Simulation summary

Calculations on Cs2SnBrI3 in Immm with DD-r²SCANH+SOC yield a calculated E_g of 1.5 eV.
Calculations on Ga2AlNP2 in I-4m2 ((001)-plane biaxial strain: -2.4%) with PBEsol yield a mean atomic volume of 17 Å³ per atom.
Calculations on Ti2NbZn in Cmmm with HSE06 yield a calculated E_g of 0.0 eV.
With PBEsol, we obtain for PtCu in P4mm an intrinsic resistivity at 300 K of 7 μΩ-cm.
With BLYP, we obtain for ScTiNi4Al2 in P4/mmm a heat of formation of -0.7 eV/atom.
With SevenNet-0 (machine-learned potential), we obtain for CoNiCuAl3 in P3m1 ((11-20)-plane biaxial strain: -0.8%) a strain energy per atom of 0.954 meV atom⁻¹ and a mean in-plane stress (negative in compression) of -1.633 GPa.
Calculations on Cs2SnCl4Br2 in C2/m with PET-OMAD-S (machine-learned potential) yield a lowest ω_opt(Γ) (< 0 if imaginary) of 35.87 cm^-1.
With optPBE-vdW, we obtain for ordered BCl1.5I1.5 in P-6 a heat of formation of -0.8 eV/atom.
Calculations on In2Ga2Se2STe in Cm with SevenNet-0+D3(BJ) (machine-learned potential) yield a heat of formation of -0.5 eV/atom.
With HISS, we obtain for TiNiIrSn in I-4m2 (at the lattice parameters of TiIrRhSn) a maximum atom-resolved spin moment of 0.839 Bohr magnetons.
When MgTe (β, wurtzite, P63mc) is measured, the static permittivity is 6.1. With r2SCAN, we obtain for NiAs-type magnesium telluride in P63/mmc an ε(0) of 18.
Calculations on Cd6ZrO8 in Fm-3m with r2SCAN (remark: without LO-TO splitting) yield a highest Γ-point phonon frequency of 590 cm^-1.